derived from VASP (r2SCAN) and from the RPA on formation and cohesion (on r2SCAN's orbitals) gives Zr2Co2Zn (space group Immm) an absolute difference between the RPA and DFT formation energies of 0.017 eV atom⁻¹.
derived from our DFT code (r2SCAN) and from the RPA on formation and cohesion (on r2SCAN's orbitals) predicts that Y3Zr2N4 (space group P-3m1) has an absolute difference between the RPA and DFT formation energies of 0.096 eV atom⁻¹.
derived from our DFT code (r2SCAN) and from the RPA on formation and cohesion (on r2SCAN's orbitals) predicts that CO2Sc3 (space group C2/m) has an absolute difference between the RPA and DFT formation energies of 0.04 eV atom⁻¹.
derived from ABINIT (r2SCAN) and from the RPA on formation and cohesion (on r2SCAN's orbitals) predicts that CsCl-type RhY has an absolute difference between the RPA and DFT formation energies of 0.008 eV atom⁻¹.
derived from our DFT code (r2SCAN) and from the RPA on formation and cohesion (on r2SCAN's orbitals) gives the strontium tantalum oxide Sr3Ta2O7 (space group I4/mmm) an absolute difference between the RPA and DFT formation energies of 0.027 eV atom⁻¹.
derived from our DFT code (r2SCAN) and from the RPA on formation and cohesion (on r2SCAN's orbitals) gives intermetallic Rh2Pb3 (space group R-3c) an absolute difference between the RPA and DFT formation energies of 0.064 eV atom⁻¹.
derived from VASP (r2SCAN) and from the RPA on formation and cohesion (on r2SCAN's orbitals) gives Ge3HfPRh6 (space group P-6m2) an absolute difference between the RPA and DFT formation energies of 0.042 eV atom⁻¹.
derived from our DFT code (r2SCAN) and from the RPA on formation and cohesion (on r2SCAN's orbitals) gives intermetallic PdAu3In (space group Cmcm) an absolute difference between the RPA and DFT formation energies of 0.019 eV atom⁻¹.
derived from VASP (r2SCAN) and from the RPA on formation and cohesion (on r2SCAN's orbitals) gives the ruthenium boride RuB (space group P-6m2) an absolute difference between the RPA and DFT formation energies of 0.06 eV atom⁻¹.
derived from our DFT code (r2SCAN) and from the RPA on formation and cohesion (on r2SCAN's orbitals) predicts that the hafnium vanadium silicide HfVSi (space group P4/nmm) has an absolute difference between the RPA and DFT formation energies of 0.084 eV atom⁻¹.
derived from our DFT code (r2SCAN) and from the RPA on formation and cohesion (on r2SCAN's orbitals) gives intermetallic Pd2Au5 (space group C2/c) an absolute difference between the RPA and DFT formation energies of 0.009 eV atom⁻¹.
derived from our DFT code (r2SCAN) and from the RPA on formation and cohesion (on r2SCAN's orbitals) gives ZnHfN2 (space group P3m1) an absolute difference between the RPA and DFT formation energies of 0.074 eV atom⁻¹.
derived from our DFT code (r2SCAN) and from the RPA on formation and cohesion (on r2SCAN's orbitals) predicts that V4Si2C (space group Pbam) has an absolute difference between the RPA and DFT formation energies of 0.056 eV atom⁻¹.
derived from VASP (r2SCAN) and from the RPA on formation and cohesion (on r2SCAN's orbitals) predicts that intermetallic Mg2Cu3Zn (space group R-3m) has an absolute difference between the RPA and DFT formation energies of 0.02 eV atom⁻¹.
derived from VASP (r2SCAN) and from the RPA on formation and cohesion (on r2SCAN's orbitals) gives the niobium ruthenium boride NbRuB3 (space group Cmcm) an absolute difference between the RPA and DFT formation energies of 0.03 eV atom⁻¹.